compound & system & theory & remark & result \\
\hline
α-Si3N4 & bromine incorporated on the nitrogen sublattice, at the 6c position, 3 × Si at ⟨d⟩ = 1.73 Å & HSE06 hybrid DFT & - & dNN(Br–Si) at q = +2 2.23 Å; off-centre displacement of the Br atom at charge +2 0.54 Å; dNN(Br–Si) at q = 0 2.39 Å; off-centre displacement of the Br atom at charge 0 1.90 Å; dNN(Br–Si) at q = -1 2.41 Å; off-centre displacement of the Br atom at charge -1 2.15 Å \\
4H-SiC & bromine incorporated on the carbon sublattice, Wyckoff 2b site, 4-fold coordinated by Si, mean neighbour distance 1.88 Å & HSE06 hybrid DFT & this charge state isn't settled & dNN(Br–Si) at q = +3 2.33 Å; off-centre displacement of the Br atom at charge +3 0.01 Å; dNN(Br–Si) at q = +2 2.32 Å; off-centre displacement of the Br atom at charge +2 0.05 Å; dNN(Br–Si) at q = 0 2.31 Å; off-centre displacement of the Br atom at charge 0 0.04 Å \\
α-quartz SiO2 & bromine incorporated on the oxygen sublattice & DD-RSH-CAM & - & dNN(Br–Si) at q = +1 2.25 Å; off-centre displacement of the Br atom at charge +1 0.66 Å; dNN(Br–Si) at q = 0 2.14 Å; off-centre displacement of the Br atom at charge 0 0.62 Å; dNN(Br–Si) at q = -1 2.12 Å; off-centre displacement of the Br atom at charge -1 0.52 Å \\